Compound; Space group; Theory; Computed electronic band gap [eV]
ordered AlP₀.₇₅As₀.₂₅; Amm2, orthorhombic; TPSS; 1.42
Bi3SbTe6; Cm; PBE0@PBE; 0.91